Formula; Symmetry; Case; Theory; Remark; Result
freestanding HfO2 membrane with (101) faces and 12 cation layers, derived from the monoclinic P21/c polymorph; -; uncovered surfaces; one-shot HSE06 on r2SCAN+rVV10 orbitals and geometries; not checked against measurements; "surface energy γ (mean of both faces) 1.71 J m-2; E − E(bulk monoclinic P21/c) 362.8 meV per cation"
InGaZnO4 with an amorphous structure; -; "O atom (bonded to 2 In, 1 Ga and 1 Zn; 1.85 Å from the defect) at interstitial H (charge +1; as a hydroxyl; nearest metals Zn at 2.2 Å, In at 2.6 Å, Ga at 2.7 Å, In at 2.8 Å and Ga at 2.9 Å)"; DFT-r2SCAN; "not checked against measurements; a learned potential made the glass; without the cell's charged background, about 0.2 eV higher per unit of positive charge; with the core hole its sign may differ"; "initial-state O 1s core-level shift (CLS) from the mean O binding energy in the defect-free film 0.08 eV; initial-state ΔBE(O 1s) vs. the same atom without the defect -0.13 eV"
Ca and Si co-doped wurtzite Al0.67Sc0.33N (4.17% and 4.17% of cation sites, respectively); -; cell relaxed to zero stress, single Al28Sc16Si2Ca2N48 SQS, all units switched together via the layered hexagonal phase; DFT-PBEsol; not checked against measurements; "ferroelectric switching energy barrier 66.1 meV per formula unit; energy of the switched state referenced to the as-built state, dopants staying on the same sites 8.0 meV per formula unit; half of the polarisation reversal 2P_s along the c-axis 109.4 μC/cm2"
4H-SiC; P63mc; B on C's site, in its lowest form at each charge; DFT-HSE06; not checked against measurements; "minimum eigenvalue of the elastic dipole tensor P(q = -1), electron chemical potential at the VBM (positive for a defect that expands the host) 6.3 eV; intermediate principal component of the defect elastic dipole in charge state -1, Fermi energy at the valence-band maximum, positive for a defect that expands the host 6.3 eV; largest principal value of the elastic dipole tensor in charge state -1 with the Fermi level at the VBM (positive for lattice expansion) 10.2 eV"